Simulation summary

bixbyite In2O3 (Ia-3, #206), O(i)-Hf(In) complex, charge -1, C1 symmetry, local vibrational mode: the highest of 5
functional: r2SCAN
angle of the motion from a ⟨111⟩ direction (for the defect's O): 16 degrees